Calculations on RhInSn2 in Cmcm, orthorhombic with r2SCAN yield an absorption of a small sphere in water (400 to 700 nm) of 11 μm²/μm³ and an absorption of a small sphere in water (700 to 1350 nm) of 3.6 μm²/μm³.
With HSE06, we obtain for KBeAs in Pnma, orthorhombic a computed least direct gap of 2.29 eV and a computed band gap with spin-orbit coupling of 2.28 eV.
Calculations on TaV4Ga3 in Immm, orthorhombic with r2SCAN yield a formation energy of -0.21 eV per atom.
With r²SCAN+rVV10, we obtain for Na2EuInSb2 in Pmc21, orthorhombic a states at Fermi level with spin-orbit coupling of 0.42 per eV per atom.
Calculations on MgAg3Zn in C2/c, monoclinic with r2SCAN yield an interband ε2 (3 eV) of 7.9 and an interband ε2 (5 eV) of 2.9.
With r²SCAN shifted to the HSE06 gap, we obtain for AuCrSe4 in P2/m, monoclinic a refractive index at 589 nm (at 26° from a) of 3.88, a refractive index at 589 nm (at 24° from c) of 4.78 and a refractive index at 589 nm (along b) of 5.39.
With r2SCAN, we obtain for ScZrIr2Ga4 in Amm2 a mean Bader basin volume (Sc) of 11.1 Å³, a mean Bader basin volume (Zr) of 14.4 Å³, a mean Bader basin volume (Ir) of 23.4 Å³ and a mean Bader basin volume (Ga) of 15.2 Å³.
Calculations on La3Au4Ga2 in C2/m, monoclinic with r2SCAN yield a states at the Fermi level of 0.72 per eV per atom.
Calculations on Cr3Pd12In in P4/mmm, tetragonal with r2SCAN yield a largest spin moment within a sphere of 3.45 μB.
Calculations on ZrTa5Nb6 in Immm, orthorhombic with r2SCAN yield a nearest neighbours (Ta–Nb) of 2.81 Å and a nearest neighbours (Zr–Nb) of 2.93 Å.
Calculations on (C8H14N2)Br2 in P-1, triclinic with r²SCAN+rVV10 yield a formation energy of -0.24 eV per atom.
With r²SCAN+rVV10 shifted to the HSE06 gap, we obtain for RbCdNpTe3 in P21/m, monoclinic a refractive index at long wavelengths of 2.55, an electronic permittivity of 6.51, a refractive index at 589 nm of 3.13, a birefringence at long wavelengths of 0.296, a birefringence at 589 nm of 0.789 and an onset of direct absorption at 1 per μm of 1.67 eV.
Calculations on BaGaSbF in P4/nmm, tetragonal with r²SCAN+rVV10 yield a colour CIELAB (L*) of 70, a colour CIELAB (a*) of -8, a colour CIELAB (b*) of 12 and a colour CIELAB (C*) of 14.
Calculations on AgPdCl6 in C2/c, monoclinic with r²SCAN+rVV10 shifted to the HSE06 gap yield a refractive index at 589 nm (at 25° from c) of 2.49, a refractive index at 589 nm (at 28° from a) of 2.70 and a refractive index at 589 nm (along b) of 3.06.
With r2SCAN, we obtain for Rb2Zn3ScF12 in R-3m, rhombohedral a permittivity at 633 nm (ε1) of 1.6 and a permittivity at 633 nm (ε2) of 0.53.
With r2SCAN, we obtain for NbFeNiAl in F-43m, cubic a unscreened plasma energy of free electrons of 1.75 eV, a lowest plasmon of 16.53 eV, an interband onset of 0.43 eV, a sunlight absorbed by an opaque piece of 45 %, a daylight through a 10 nm film of 18 % and a mean interband ε2 from 800 to 2500 nm of 26.